Computed values

Task: estimate the vdW-DF-cx result for α-CsPbI<sub>3</sub>.
Answer: electron effective mass 0.15 m0

Task: estimate the LDA result for monoclinic Cd3 Ge1 In2 O8 [Cm, monoclinic] (remark: doubtful: the gap is so narrow that the bands may be inverted).
Answer: electron effective mass 0.13 m0

Task: estimate the PBEsol result for zinc-blende GaP [F-43m, cubic].
Answer: electron effective mass 0.31 m0
In experiments on it, the electron mass is 0.35 m_e (zincblende).

Q: What does PBE give for orthorhombic Cd2 Hg1 Mg1 S4 [Amm2, orthorhombic]?
A: The electron effective mass is 0.11 m0.

Task: estimate the r²SCAN result for monoclinic O5 Ti1 W1 [Pm, monoclinic] (remark: doubtful).
Answer: electron effective mass 0.76 m0

Q: What does r²SCAN give for tetragonal Ca1 O7 Sr2 Zr2 [I4mm, tetragonal] (on the lattice of Sr2CaTi2O7)?
A: The electron effective mass is 0.49 m0.

Task: estimate the PBE result for monoclinic Ge4 S1 Se3 [Pm, monoclinic] (+0.5% uniaxial strain along [010]).
Answer: electron effective mass 0.24 m0

Q: What does PBEsol give for tetragonal Hf1 O8 Zr3 [P-4m2, tetragonal]?
A: The electron effective mass is 0.81 m0.

Q: What does r²SCAN give for monoclinic Al1 Ga2 N6 Sc3 [Cm, monoclinic]?
A: The electron effective mass is 0.35 m0.

Task: estimate the r²SCAN result for Al3P2As [P3m1].
Answer: electron effective mass 0.33 m0

Q: What does r²SCAN give for monoclinic Ge1 N8 Si5 [Cc, monoclinic] (-1% biaxial strain in the (001) plane)?
A: The electron effective mass is 0.51 m0.

Q: What does LDA give for monoclinic Cd1 S3 Se1 Zn3 [Cm, monoclinic] (+0.8% biaxial strain in the (001) plane)?
A: The electron effective mass is 0.12 m0.